Task: estimate the PBE0-D3(BJ) result for the gas-phase reaction GeCl3(NEt2) → GeHCl3 + EtN=CHMe (remark: not checked against measurements).
Answer: activation enthalpy at 298 K (one step) 262.0 kJ/mol and activation entropy at 298 K and 1 bar (one step) -6 J/(mol K)

Q: What does r2SCAN+rVV10 give for Cl substitutional at the Se site of freestanding single-layer 1T-SnSe2?
A: The most stable charge with Fermi level in mid gap is 1 e.

Q: What does optB88-vdW//r2SCAN+rVV10 give for the reaction Ru(tmm)(CO)3 → Ru(tmm)(CO)3* (between the inhibitors; Ru(tmm)(CO)3 = tricarbonyl(trimethylenemethane)ruthenium) at a full inhibitor layer of bis(dimethylamino)dimethylsilane (bound by SiMe2(NMe2)2 → SiC6H17N2* + ½ H2; 2.0 per nm²) on bare Mo(110) (1.54 nm² cell) (remark: not checked against measurements; the inhibitors move aside, over an unknown barrier)?
A: The reaction energy (from the separated reactants to the adsorbed products) is -3.22 eV.

Q: What does CCSD(T)//ωB97X-D3(BJ) give for the gas-phase ion-pair formation e⁻ + TaFCl2 → TaFCl⁺ + Cl⁻ + e⁻ (remark: not checked against measurements; a ground state's spin is unsure)?
A: The thermochemical threshold energy at 0 K is 9.29 eV.

Q: What does transition-state theory on r2SCAN+rVV10 give for one He atom in glassy Si2N2O (site: one cell's bottleneck, ring: 5 Si, 4 N, 1 O, center to nearest atom of undisturbed glass: 2.1 Å, shortest contact: He–N 2.23 Å) (remark: not checked against measurements; a learned potential made the glass; uncertain by an order of magnitude or more; a real film may be far more permeable)?
A: The log10 of the permeability in mol/(m s Pa) (that cell's, dilute gas, 25 °C) is -29.2, the log10 of the permeability in mol/(m s Pa) (that cell's, dilute gas, 200 °C) is -23.4, the log10 of the permeability in mol/(m s Pa) (that cell's, dilute gas, 400 °C) is -20.4 and the log10 of the permeability in mol/(m s Pa) (that cell's, dilute gas, 900 °C) is -17.4.

Q: What does harmonic transition-state theory on RPBE//rev-vdW-DF2 give for the reaction SiC* → C* + Si* on Ru(0001)?
A: The log10 of the forward rate constant in s⁻¹ (200 °C) is 8.5, the log10 of the forward rate constant in s⁻¹ (300 °C) is 9.2, the log10 of the forward rate constant in s⁻¹ (400 °C) is 9.7 and the log10 of the backward rate constant in s⁻¹ (300 °C, per site at unit coverages) is 7.4.

Q: What does PBE0-D3(BJ)//ωB97X-D3(BJ) give for AsH(CF3) → As(CF3) + H (gas phase) (remark: not checked against measurements)?
A: The bond dissociation energy at 0 K is 2.88 eV.

Task: estimate the PBEsol on r2SCAN+rVV10 geometries result for Sr on the Hf sublattice paired with a missing O atom at the 180° ferroelectric domain wall on (010) in polar orthorhombic (Pca2₁) Hf0.5Zr0.5O2 (tetragonal displacement pattern kept, polar layers unshifted, cations ordered on alternate (001) planes, 0 charge state, defect at (x, y, z) = (0, 0, 0) and (0.25, -0.25, 0.25) of the nonpolar parent cell, 3-fold O site, areal defect density 1/(53 Å²) on the wall) (remark: not checked against measurements; the defect partly reverses its neighbours; the defect changes its form as the wall passes).
Answer: size of its energy difference between the two domains 0.914 eV

Q: What does PBEsol on rescaled r2SCAN geometries give for interstitial O in IrAl in Pm-3m (at 1 bar O2, assuming no compound formation) (remark: not checked against measurements; the real crystal is probably full of vacancies, unlike this ideal one)?
A: The log10 of the solubility in O atoms per host atom (100 °C) is -16.0, the log10 of the solubility in O atoms per host atom (400 °C) is -10.7 and the log10 of the solubility in O atoms per host atom (800 °C) is -8.2.

Task: estimate the r2SCAN-D4//ωB97X-D3(BJ) result for the reactant complex of the gas-phase reaction Al(CH3CH(CH3)O)(CH3)2 + Si(OH)(CH3)(OSiH3)2 → Al(OSi(CH3)(OSiH3)2)(CH3)2 + CH3CH(CH3)OH (singlet; second reactant: a molecular model of a silanol beside a methyl; surface modeled: a low-k organosilicate) (remark: not checked against measurements).
Answer: enthalpy at 298 K relative to the separated reactants -100.0 kJ/mol

Task: estimate the r2SCAN+rVV10 result for a shorted capacitor of wurtzite Al0.67Sc0.33N (0001) between Mo(110) electrodes (6 cation planes thick, ordered alloy with zigzag chains of the rarer cation, bcc Mo strained to fit the film, abrupt single-domain model, planes counted from the interface that the polarization points away from) (remark: not checked against measurements).
Answer: density of states at the Fermi level in cation plane 1 0.042 per eV per cation, density of states at the Fermi level in cation plane 2 0.0043 per eV per cation, density of states at the Fermi level in cation plane 3 0.00081 per eV per cation, density of states at the Fermi level in cation plane 4 0.0014 per eV per cation, density of states at the Fermi level in cation plane 5 0.012 per eV per cation and density of states at the Fermi level in cation plane 6 0.056 per eV per cation

Q: What does ωB97M-V//r2SCAN+rVV10 give for the reaction CH3* → CH3(g) (desorption of a radical) at a surface Ga atom on otherwise H-covered GaN(0001) (H on three top atoms in four, a neighbouring Ga bears H, 1.05 nm² cell) (remark: not checked against measurements)?
A: The desorption energy is 3.63 eV.